Formula & Space group & Case & Functional & Remark & Result \\
\hline
quartz (O$_{2}$Si) & P3$_{2}$21 & $\mathrm{C_{O}}$–$\mathrm{V_{O}}$, net spin 1 μB at charge +1 and 2 μB at charge 0 & HISS & the spin is unsure; a lower electronic state was found; the carrier changes its orbital on the way; such barriers missed their lab check, and real ones can be far lower & non-radiative electron-capture barrier by Marcus theory, starting from charge state +1 0.30 eV; Marcus activation energy for hole capture by the defect in charge state 0 0.28 eV \\
HfZrO4 & Pc & C on O's site next to interstitial H, on the O site with 2 Hf + 2 Zr neighbours at a mean 2.19 Å, net spin 1 μB at charge 0 and 0 μB at charge -1, in a metastable form at charge 0 & DFT-HSE06 & one charge is never the lowest (negative U); the host also self-traps holes; such barriers missed their lab check, and real ones can be far lower & Marcus activation energy for hole capture by the defect in charge state -1 0.46 eV \\
monoclinic HfO$_{2}$ & P2$_{1}$/c & $\mathrm{C_{O}}$–$\mathrm{Si_{Hf}}$, on the O site with 4 Hf neighbours at a mean 2.20 Å, net spin 0 μB at charge +2 and 1 μB at charge +1, in a metastable form at charge +2 & DFT-HSE06 & it has rearranged away from the named sites; one charge is never the lowest (negative U); such barriers missed their lab check, and real ones can be far lower & non-radiative electron-capture barrier by Marcus theory, starting from charge state +2 0.84 eV \\
3C-SiC & F-43m & W on Si's site, net spin 0 μB at charge +2 and 1 μB at charge +1 & HISS & such barriers missed their lab check, and real ones can be far lower & non-radiative electron-capture barrier by Marcus theory, starting from charge state +2 0.89 eV; classical activation energy for hole capture at charge +1, from the CC diagram 0.53 eV; Marcus activation energy for hole capture by the defect in charge state +1 0.52 eV \\
rutile TiO2 & P42/mnm & Tc on Ti's site, net spin 1 μB at charge +2 and 2 μB at charge +1 & HISS & depends on the cell's size; such barriers missed their lab check, and real ones can be far lower & non-radiative electron-capture barrier by Marcus theory, starting from charge state +2 0.61 eV \\
beta-N$_{4}$Si$_{3}$ & P6$_{3}$/m & $\mathrm{P_{Si}}$–$\mathrm{O_{i}}$, net spin 0 μB at charge +1 and 1 μB at charge 0, in a metastable form at charge 0 & HISS & the pair isn't bound at some charges; the carrier changes its orbital on the way; such barriers missed their lab check, and real ones can be far lower & non-radiative electron-capture barrier by Marcus theory, starting from charge state +1 0.01 eV; classical activation energy for hole capture at charge 0, from the CC diagram 1.23 eV; Marcus activation energy for hole capture by the defect in charge state 0 1.23 eV \\
monoclinic Ga$_{2}$O$_{3}$ & - & $\mathrm{H_{i}}$–$\mathrm{O_{i}}$, net spin 1 μB at charge 0 and 0 μB at charge -1, in a metastable form at charge 0 & DD-r2SCAN & one charge is never the lowest (negative U); the carrier changes its orbital on the way; the host also self-traps holes; such barriers missed their lab check, and real ones can be far lower & Marcus activation energy for hole capture by the defect in charge state -1 0.01 eV \\
bixbyite In$_{2}$O$_{3}$ & Ia$\bar{3}$ & $\mathrm{Cd_{In}}$, on the In site with 6 O neighbours at a mean 2.19 Å, net spin 1 μB at charge 0 and 0 μB at charge -1 & HISS & the host also self-traps holes; such barriers missed their lab check, and real ones can be far lower & Marcus activation energy for hole capture by the defect in charge state -1 0.04 eV \\
α-Al$_{2}$O$_{3}$ & - & $\mathrm{C_{O}}$–$\mathrm{V_{O}}$, net spin 0 μB at charge +2 and 1 μB at charge +1, in a metastable form at charge +1 & HISS & it has rearranged away from the named sites; a lower electronic state was found; the carrier changes its orbital on the way; such barriers missed their lab check, and real ones can be far lower & non-radiative electron-capture barrier by Marcus theory, starting from charge state +2 0.73 eV \\